Simulation summary

According to RPBE, a single Cu adatom on Cu(110) at −3% biaxial strain (remark: not checked against measurements) has a barrier for exchange with a surface atom of 0.207 eV.